DFT results

Within RPBE//r2SCAN+rVV10, the removal of one surface atom as SiH2(g) on dimer-reconstructed Si(100)-(2×1) surface, each dimer atom capped by one H, after uptake of 1.7 HCl nm⁻² (1.18 nm² cell) (remark: not checked against measurements; a rebuilt layer, which a real surface needn't reach; an upper bound) is found to have a lowest-energy removal cost among the sites examined, any ligands taken off the surface of 3.78 eV.